Simulation summary

[r2SCAN+SOC] NbW₃Mo₂C₃ (P3m1, No. 156), neutral tungsten monovacancy (site 3 of 3), calculated in a cell of 36 atoms: density of states N(E) averaged over approximately E_F ± 0.4 eV = 0.420 states/eV per atom
[DFT-PBEsol] HfTiWGe₆ (P2, No. 3), neutral hafnium monovacancy, calculated in a cell of 36 atoms: density of states N(E) averaged over approximately E_F ± 0.4 eV = 0.365 states/eV per atom
[DFT-r2SCAN] Ti4VGe3 (C2/c), Mn substituting for V, 1 in 4: density of states N(E) averaged over approximately E_F ± 0.4 eV = 0.757 states/eV per atom
[DFT-PBEsol] Ag₅In (P6̄2m, No. 189), lead replacing indium, 1 of 6 replaced: density of states N(E) averaged over approximately E_F ± 0.4 eV = 0.285 states/eV per atom
[DFT-HSE06] CaTi₂O₄ (Cmcm, No. 63), copper replacing calcium, 1 of 6 replaced: density of states N(E) averaged over approximately E_F ± 0.4 eV = 0.120 states/eV per atom
[optPBE-vdW] Sc2IrCo3 (R-3m), neutral Sc-on-Ir antisite, 24-atom cell: density of states N(E) averaged over approximately E_F ± 0.4 eV = 1.266 states/eV per atom
[HISS] Nb5Se4 (I4/m), Pt substituting for Nb (12-fold site), 20% Pt: density of states N(E) averaged over approximately E_F ± 0.4 eV = 0.377 states/eV per atom
[DFT-PBEsol] SnSb₁₁ (P3m1, No. 156), germanium replacing tin, 1 of 4 replaced: density of states N(E) averaged over approximately E_F ± 0.4 eV = 0.300 states/eV per atom
[r2SCAN+rVV10] Fe3Pd13 (Amm2): density of states N(E) averaged over approximately E_F ± 0.4 eV = 0.728 states/eV per atom, spin polarization around the Fermi energy = -47.28 %, highest spin magnetic moment among all atomic sites = 3.581 μ_B
[DFT-HSE06] Lu₃TlC (Pm3̄m, No. 221), strontium replacing lutetium, 1 of 24 replaced: density of states N(E) averaged over approximately E_F ± 0.4 eV = 0.204 states/eV per atom
[HSE06+D3(BJ)] PtTe (R-3m), Se substituting for Te, 1 in 26: density of states N(E) averaged over approximately E_F ± 0.4 eV = 0.365 states/eV per atom
[r2SCAN+rVV10] V6WGe (Pm-3), Mn substituting for W, 1 in 4: density of states N(E) averaged over approximately E_F ± 0.4 eV = 0.849 states/eV per atom